Simulation summary

At the r2SCAN+rVV10 level, layered hexagonal (held flat) ZnO with Mg on 50% of the cation sites, with the dopants filling whole columns along c (stress-free, Zn24Mg24O48 cell) shows a Zn effective coordination number of 4.8, an average bond length l<sub>av</sub> of Zn of 2.044 Å, a Mg effective coordination number of 4.8, an average bond length l<sub>av</sub> of Mg of 2.033 Å, an O effective coordination number of 4.8 and an average bond length l<sub>av</sub> of O of 2.039 Å.
According to r2SCAN+rVV10, ZnO in the B4 (wurtzite) structure ((0001) film at +1% biaxial strain) has a Zn effective coordination number of 4.0, an average bond length l<sub>av</sub> of Zn of 1.974 Å, an O effective coordination number of 4.0 and an average bond length l<sub>av</sub> of O of 1.974 Å.
At the r2SCAN+rVV10 level, the polar Pca2₁ phase of ZrO<sub>2</sub> with 6.25 cat.% Zn and compensating vacancies on 3.12% of O sites (stress-free, one quasi-random Zr30Zn2O62 cell) shows a Zn effective coordination number of 5.0, an average bond length l<sub>av</sub> of Zn of 2.078 Å, a Zr effective coordination number of 6.6, an average bond length l<sub>av</sub> of Zr of 2.138 Å, an O effective coordination number of 3.4 and an average bond length l<sub>av</sub> of O of 2.135 Å.